* cubic Cu3Ho3Sb4 (space group #220): DFT-r2SCAN (remark: 4f moments left out) total magnetic moment per atom 0.0 μB per atom
* Y2Te5O13 (space group P-1): DFT-HSE06 total magnetic moment per atom 0.0 μB per atom
* monoclinic AsS2 (space group #12): r2SCAN+rVV10 total magnetic moment per atom 0.0 μB per atom
* rhombohedral Ge64Pt (space group #166): r2SCAN+rVV10 total magnetic moment per atom 0.0 μB per atom
* rhombohedral CsMn4S8 (space group #166): DFT-r2SCAN (remark: the magnetic order is undecided) total magnetic moment per atom 0.4 μB per atom
* Li6CdBi5 (space group P2/m): r2SCAN+rVV10 total magnetic moment per atom 0.0 μB per atom
* monoclinic P3W2 (space group #12): DFT-r2SCAN total magnetic moment per atom 0.0 μB per atom
* HfSe5 (space group Cmcm): DFT-HSE06 total magnetic moment per atom 0.0 μB per atom
* orthorhombic CaLaNi2 (space group #38): DFT-r2SCAN total magnetic moment per atom 0.0 μB per atom
* NaCl-type titanium monosulfide: DFT-r2SCAN total magnetic moment per atom 0.0 μB per atom
* inverse spinel FeGa2O4 (space group #74): r2SCAN+U+rVV10 total magnetic moment per atom 0.0 μB per atom
* ThWGe2 (space group Pnma): r2SCAN+rVV10 total magnetic moment per atom 0.0 μB per atom